Simulation summary

According to CCSD(T)//ωB97X-D3(BJ), dissociative electron capture by gaseous WO2Br2 to give WO2Br⁻ and atomic bromine (remark: not checked against measurements; some of this molecule's thresholds have a large triples correction) has a thermochemical reaction threshold ΔE(0 K) of 1.31 eV. At the ωB97M-V/SMD//B3LYP-D4 level, the third transition state in the aqueous cleavage of the Si-H bond of Si(GeH3)2F-H (a cluster model of SiGe) by HF2⁻ (3 further explicit waters, etchant at 1 mol/L, associative path; at this point: Si-H breaks and H transfer) shows a Wiberg index of the scissile Si–H bond to the leaving group of 0.40, an IAO charge on the central Si atom of 1.29 e and a net atomic charge of the leaving H from IAO population analysis of -0.26 e. According to harmonic transition-state theory on RPBE//rev-vdW-DF2, formation of cyclo[C(CHC)CCHCHCH]* and H* from cyclo[C(CHC)CHCHCHCH]* on the Ir(111) facet has a log10 of the forward rate constant in s⁻¹ at 200 °C of 1.9, a log10 of the forward rate constant in s⁻¹ at 300 °C of 3.9, a log10 of the forward rate constant in s⁻¹ at 400 °C of 5.3 and a 300 °C reverse rate constant per site at unit coverages, log10(k/s⁻¹) of 7.8. According to transition-state theory on CCSD(T)//PBE0-D3(BJ), the gas-phase reaction SiH3(OSiH3) → SiH2 + SiH3(OH) (remark: not checked against measurements) has a log10(k∞/s⁻¹) at 200 °C of -24.4, a log10(k∞/s⁻¹) at 300 °C of -17.7 and a log10(k∞/s⁻¹) at 400 °C of -12.9. At the transition-state theory on rev-vdW-DF2//r2SCAN+rVV10 level, MoO2Cl2 adsorbed on a full inhibitor layer of butylphosphonic acid (bound by BuPO3H2 → PC4H10O3* + ½ H2; 5.4 per nm²) on pristine W(110) (supercell area of 1.48 nm²) (remark: not checked against measurements; the adsorbed precursor is ionized, so this holds only at about one per cell; with estimated vibrations) shows an Arrhenius E_des for intact molecular desorption at 400 °C of 0.77 eV, a log10 of the first-order rate constant for molecular desorption in s⁻¹ at 250 °C of 9.0, a log10 of the first-order rate constant for molecular desorption in s⁻¹ at 400 °C of 10.7 and a log10 of the first-order rate constant for molecular desorption in s⁻¹ at 550 °C of 11.7. At the LAK on r2SCAN geometries level, an O atom (neighbours Ga at 1.82 Å (which has 3 O), Ga at 1.86 Å (4 O), Ga at 2.35 Å (5 O); 2.84 Å from the defect) at an O vacancy holding one H (charge 0; as H on metal; the missing O was bonded to 3 Ga and 1 Zn; nearest metals Ga at 1.6 Å, Ga at 1.9 Å, Ga at 2.3 Å, Zn at 2.7 Å and Ga at 3.4 Å) in amorphous Ga-Zn mixed oxide with a molar Ga-to-Zn ratio of 5:1 (remark: a learned potential made the glass; this form is never the stable one in HSE06) shows a local s spin magnetization inside the PAW sphere of 0.008 electrons and an on-site p spin magnetisation within the PAW radius of 0.105 electrons. According to rev-vdW-DF2, CH3CH2CHC/RuSi(110) (CsCl-type, Ru/Si-terminated) has a nearest surface Si distance from adsorbate C of 1.84 angstrom, a nearest surface Ru distance from adsorbate C of 2.08 angstrom and a max. C-C bond length (adsorbate) of 1.53 angstrom. According to PBEsol ΔSCF on r2SCAN+rVV10 geometries, an O atom (in CO; bonded to C) of reacted tricarbonyl(2,3-dimethylbutadiene)ruthenium (split into C8H10O2Ru (on Mo and O) and CO (on Mo)) on Mo(110), with half a layer of O in threefold hollows (2×1) (coverage 0.89 per nm²) (remark: not checked against measurements; other products may be lower) has a ΔEB(O 1s) with Φ of the adsorbate-free surface added, referenced to the O site bonded to C in gaseous Ru(2,3-dimethylbutadiene)(CO)3 of -2.61 eV.